DFT results

the reaction Ti(N(CH3)2)4* → Ti(N(CH3)2)3* + N(CH3)2* on Si-terminated C54-TiSi2(111) precovered with 8.8 Si per nm², 1.82 nm² cell / RPBE//rev-vdW-DF2 (remark: the barrier may be far too high, as the path may not begin at the reactant's lowest pose; the search may have missed a lower arrangement of the layer; the clean surface was searched harder than the layer; DFT didn't follow the whole path; it binds differently on the clean surface; the clean surface's cell may differ in width) / ΔΔE_TS (covered − clean, each vs. gas phase) 0.26 eV
α-Al2O3 (#167), C in an interstitial position, M_tot = 0 μ_B at q = +4, M_tot = 1 μ_B at q = +3, metastable state at q = +4 / DD-r2SCAN (remark: the same atoms are lower as another defect; an unsure charge correction) / (4+/3+) level relative to the valence band maximum 2.84 eV / (4+/3+) level's depth below the conduction band minimum 7.31 eV
gas-phase reaction SiH3(NEt2) → SiH4 + EtN=CHMe / transition-state theory on CCSD(T)//PBE0-D3(BJ) (remark: not checked against measurements) / base-10 logarithm of the high-pressure limiting rate constant (in s⁻¹) at 200 °C -20.7 / base-10 logarithm of the high-pressure limiting rate constant (in s⁻¹) at 300 °C -14.7 / base-10 logarithm of the high-pressure limiting rate constant (in s⁻¹) at 400 °C -10.5
the reaction Ru(CH3)Cp(CO)2* + O* → Ru(cyclo[CCHCHCHCH])(CH3)(CO)2* + OH* on Ru(0001) / harmonic transition-state theory on RPBE//rev-vdW-DF2 / log10 k_fwd (s⁻¹ per site, unit coverages) at 200 °C -0.4 / log10 k_fwd (s⁻¹ per site, unit coverages) at 300 °C 1.9 / log10 k_fwd (s⁻¹ per site, unit coverages) at 400 °C 3.6 / base-10 logarithm of the per-site reverse rate constant in s⁻¹ at 300 °C and unit coverages -3.5
gas-phase dissociation CrMe2⁻ → CrMe + CH3⁻ / ωB97M-V//ωB97X-D3(BJ) (remark: not checked against measurements) / dissociation energy D_0 2.92 eV
one Pd atom on free-standing monolayer GaS with one S vacancy in the upper face, where it lands from below / r2SCAN+rVV10 / Pd Bader charge 0.00 e / Hirshfeld-partitioned spin magnetization on Pd 0.00 μB / net spin moment 0 μB / nearest-neighbor Pd–S distance 2.23 angstrom / nearest-neighbor Pd–Ga distance 2.35 angstrom
InGaZnO4 (#10), W atom occupying a Ga lattice site, no cation disorder, net spin moment per supercell 0 μB in charge state +3 and 1 μB in charge state +2 / DD-r2SCAN + one-dimensional multiphonon theory with HSE06 coupling (remark: from an extrapolated curve; other routes probably dominate; such values missed their lab check badly, and real capture can be far faster) / direct multiphonon electron capture cross-section at 300 K, charge state +3 8.3e-16 cm²
HfO2(-111) (monoclinic, hydroxylated, 2.3 terminal OH nm⁻² + 2.3 bridging OH nm⁻²), N atom (in C8H25N4Sn; bonded to 2 C and Sn, and to Hf of the surface; one of 2 alike) of reacted Sn(NMe2)4 (turned into C8H25N4Sn (with H from the slab, on Hf and O)), θ = 0.76 nm⁻² / PBEsol ΔSCF on r2SCAN+rVV10 geometries (remark: not checked against measurements; other products may be lower) / N 1s core-level shift relative to N bonded to 2 C and Sn in gas-phase Sn(NMe2)4 -0.06 eV
In (I4/mmm), (001) top surface, current in that plane and perpendicular to [100], single crystal with fully diffuse surfaces / r2SCAN + a Boltzmann size-effect model (remark: not checked against measurements) / line resistivity at 295 K (5 nm CD, aspect ratio 1) 25.5 micro-ohm cm / line resistivity at 295 K (10 nm CD, aspect ratio 1) 17.3 micro-ohm cm / line resistivity at 295 K (20 nm CD, aspect ratio 1) 13.4 micro-ohm cm
CuAl2 (#140), V_Cu–Ar complex, Ar with 11 Al and 3 Cu neighbors, one Al having left its site to become an antisite on the Cu sublattice / r2SCAN+rVV10 on rescaled r2SCAN geometries (remark: not checked against measurements; the small cell strains the interstitial, raising its energy) / binding energy of interstitial argon to the vacancy excluding ZPE (positive for attraction) 1.74 eV / trapping energy of interstitial argon at the vacancy (positive if trapping is favourable, including r2SCAN zero-point energy) 1.74 eV
peroxide O-O dimer (self-trapped holes, defect charge +2) in amorphous In-Zn-O (5:1 In:Zn), on atoms within a few Å of an O site at the VBM, initially bonded to Zn (1.90 Å), In (2.09 Å) and In (2.22 Å) / HISS (remark: a learned potential made the glass; not checked against measurements, and a related check on crystals missed; a single hole may be bound too weakly; one site in one model) / U_eff -1.02 eV
amorphous In-Ga-Zn oxide (In:Ga:Zn = 3:1:1), O atom (bonded to 2 In and 1 Ga; 3.20 Å from the defect) at interstitial H (charge -1; as H on metal; nearest metals In at 1.8 Å, Ga at 1.9 Å, In at 2.8 Å, In at 3.0 Å and In at 3.2 Å) / r2SCAN (remark: not checked against measurements; a learned potential made the glass; usually not the lowest form at this charge; without the cell's charged background, about 0.2 eV higher per unit of positive charge; with the core hole its sign may differ) / initial-state chemical shift of the O 1s binding energy from its mean in the defect-free film -0.11 eV / initial-state O 1s core-level shift (CLS) from the same atom's binding energy in the pristine structure 0.03 eV
HfO2 in the tetragonal P42/nmc structure with V replacing 3.12% of the cations and N replacing 1.56% of the anions, fully relaxed, single Hf31VO63N SQS / r2SCAN+rVV10 (remark: the tetragonal cell is distorted, and is tetragonal only on average) / volume per cation site 33.23 Å^3
[FeF(H2O)5]²⁺(aq), octahedral, S = 5/2 / ωB97M-V/SMD//B3LYP-D4 with 12 explicit outer waters / summed IAO partial charge of the outer waters 0.73 e
the reaction CHNH2* → NH2* + CH* on Al/Rh-terminated RhAl(110) / optB88-vdW//rev-vdW-DF2 (remark: not checked against measurements) / energy of reaction with all species adsorbed separately 0.00 eV
an adlayer of CH2CHCH2 on Si-terminated MnP-type RhSi(011) (axes b < a < c), 1.58 nm² cell / optB88-vdW//rev-vdW-DF2 (remark: not checked against measurements) / average formation energy per adsorbate at a coverage of 6.3 nm⁻², relative to gas-phase CH4 and H2 2.62 eV / average formation energy per adsorbate at a coverage of 7.6 nm⁻², relative to gas-phase CH4 and H2 2.98 eV
CH2CC(ads) → CHCC(ads) + H(ads) on NiAl(110) with mixed Al/Ni termination / optB88-vdW//rev-vdW-DF2 (remark: not checked against measurements) / energy of reaction with all species adsorbed separately 0.49 eV
bare Si(001)-2×1, band of the rock of SiH2 bonded to C and Si (mixed with the motion of the slab's own bonds; one mode per cell) at the reacting site after the step SiH3CH3(g) → SiH2CH3* + H* (at the two atoms of one dimer (bare Si and bare Si)), 2.4 nm² surface cell / rev-vdW-DF2 (remark: not checked against measurements; the product may have lower forms) / surface-normal component of the infrared intensity per cell 0.6 km/mol
B on Si's site with added H near the interface of HfO2/SiO2 on Si0.75Ge0.25(001) strained to Si, d = 3.1 Å into Si0.75Ge0.25, measured from interface 1 (SiO2 on the upper (001) face of Si0.75Ge0.25) / HSE06 (remark: one site in one model; not checked against measurements) / dissociation energy for release of a free H atom, defect charge q = -1 in both initial and final states 1.25 eV / binding energy relative to an isolated H atom (positive if bound) with the Fermi level at the valence band maximum of Si0.75Ge0.25 2.18 eV / energy released on binding a free H atom with the Fermi level in the middle of the Si0.75Ge0.25 band gap 1.72 eV / binding energy with respect to free atomic hydrogen for a Fermi level at the Si0.75Ge0.25 conduction-band edge (positive means favourable) 1.26 eV
bare Cu(111), reaction HfCl4 → HfCl3* + Cl* at a full inhibitor layer of diethyl sulfide (bound by Et2S → C4H9S* + ½ H2; 2.7 per nm²), 1.48 nm² cell, gas at 10 Pa / transition-state theory on rev-vdW-DF2//r2SCAN+rVV10 (remark: not checked against measurements; a higher saddle may lie on the way; the inhibitors move aside, over an unknown barrier; the product can fall back, so it assumes a further step that takes 1 s; with estimated vibrations) / base-10 logarithm of the per-site net rate in s⁻¹ at 150 °C, assuming no competing reactions -7.6 / base-10 logarithm of the per-site net rate in s⁻¹ at 250 °C, assuming no competing reactions -8.4 / base-10 logarithm of the per-site net rate in s⁻¹ at 350 °C, assuming no competing reactions -9.0
free pair of neutral molybdenum and indium atoms, spin-polarized (unrestricted), lowest state found / scalar-relativistic ωB97M-V (remark: unlike r2SCAN's) / net number of unpaired spins at a separation of 2 Å 3
bare RuAl(110), surface Ru atom (bonded to 6 Al and 4 Ru, and to C of the adsorbate; 0.1 Å above the adsorbate-free surface's top heavy atom; one of 2 alike) beside intact adsorbed CH2, coverage 1.00 per nm² / RPBE ΔSCF on r2SCAN+rVV10 geometries (remark: its lab check passed, but had no case like this; its calibration, in a metal, may not carry over) / Fermi-referenced Ru 3d5/2 XPS binding energy calibrated to a single measured peak 278.98 eV
polar o-phase Hf0.5Zr0.5O2 (Pca2_1) doped with Sc on 6.25% of cation sites, with 1.56% of the O sites vacant for charge compensation and a further 1.56% vacant uncompensated, fully relaxed, one Hf15Zr15Sc2O62 special quasirandom structure (SQS), single-domain, x_1 along the long axis and x_3 along P, with P referenced to fluorite / r2SCAN (remark: not checked against measurements) / piezoelectric modulus e33 -1.35 C/m2 / piezoelectric modulus e31 -1.61 C/m2 / piezoelectric modulus e32 -1.51 C/m2 / piezoelectric modulus e15 -0.26 C/m2 / piezoelectric modulus e24 0.60 C/m2
monolayer h-BN, reaction HfCl4 → HfCl3* + Cl* (dissociative adsorption), cell area 1.35 nm² / r2SCAN+rVV10 (remark: the saddle may be that of another motion) / surface-normal dipole of the simulation cell at the TS minus that of the surface before reaction (positive outwards) -0.78 e Å
gas-phase reaction [Pb(NH2)2]2 → 2 Pb(NH2)2 / a collision-limit estimate on PBE0-D3(BJ) (remark: not checked against measurements) / log₁₀ of the upper-bound high-pressure-limit rate coefficient in s⁻¹ at 200 °C 3.1 / log₁₀ of the upper-bound high-pressure-limit rate coefficient in s⁻¹ at 300 °C 6.0 / log₁₀ of the upper-bound high-pressure-limit rate coefficient in s⁻¹ at 400 °C 8.1
vapor-phase conversion of NbBr5 and AlCl3 into NbBr4Cl and AlBrCl2 by exchange of ligands / ωB97X-D3(BJ) / d(Nb-Br) for the reacting bond of reactant 1 2.45 angstrom / first-reactant Mayer bond order for the Nb–Br bond that undergoes reaction 1.16 / net charge on the Nb atom in reactant 1 by Hirshfeld partitioning 0.61 e / Al–Cl bond length (reacting bond, second reactant) 2.07 angstrom / second-reactant Mayer bond order for the Al–Cl bond that undergoes reaction 1.27 / Al Hirshfeld charge (reactant 2) 0.54 e
beta-Si3N4, H in an interstitial position, charge 0, spin 1/2, about C3h symmetry, nucleus: Si with 4 N at 1.73 to 1.74 Å, 3.06 Å from the atom with the most spin, mean of 6 alike / PBEsol on HSE06 geometries (remark: this charge is never the stable one) / ∫(ρ↑ − ρ↓) dV over the atom's Voronoi cell 0.001 electrons
Pd2As (Cmc21), r2SCAN structure, axes a < c < b / LAK + Boltzmann transport with a constant mean free path (remark: not checked against measurements) / transverse orbital magnetoresistance Δρ/ρ at Bλ = 100 T nm (averaged over three axes) 2.4 % / transverse orbital magnetoresistance Δρ/ρ at Bλ = 1000 T nm (averaged over three axes) 80 % / orbital Δρ_∥/ρ_0 averaged over three axes at Bℓ = 100 T·nm 1.1 % / orbital Δρ_∥/ρ_0 averaged over three axes at Bℓ = 1000 T·nm 22 %
dissociation step *Mo(CO)6 → *Mo(CO)5 + *CO on H/Mo(110) with 4.6 H atoms per nm² already on the surface, supercell area of 1.75 nm² / rev-vdW-DF2 / Mo-C separation at the saddle point for the dissociating bond 2.75 angstrom / imaginary frequency of the transition state (magnitude, rigid slab) 37 cm⁻¹ / net Bader charge of the adsorbate at the transition state -2.93 e / ZPE difference between transition state and initial state 0.00 eV
isolated slab with 8 metal-atom layers built from bulk ferroelectric Pca21 Hf0.5Zr0.5O2 in the (001) orientation, bulk P_s along c, interleaved Hf and Zr atomic layers, nothing adsorbed, faces named from the direction of P_s as cut / one-shot HSE06 on r2SCAN+rVV10 orbitals and geometries (remark: not checked against measurements) / bulk energy of the parent phase with respect to monoclinic P21/c bulk 66.7 meV per cation
bare TiN(100), bis(ethylcyclopentadienyl)ruthenium adsorbed on a full inhibitor layer of pyridine (bound by pyridine → C5H4N* + ½ H2; 4.5 per nm²), 1.78 nm² cell, gas at 10 Pa / transition-state theory on r2SCAN+rVV10 (remark: not checked against measurements; with estimated vibrations) / log10 of the equilibrium site occupancy (fraction of sites) by the intact molecule at 250 °C, neglecting reactions -8.4
sinoite (Si2N2O), F-B pair (F_O–B_Si), charge 0, atom: B with 3 N at 1.48 to 1.49 Å, part of the defect / r2SCAN / ground-state Bader charge of B 2.23 e